Computed values

Formula, Symmetry, Theory, Calculated energy band gap [eV]
CoCu3, Pmm2, GGA-PBEsol, 0.00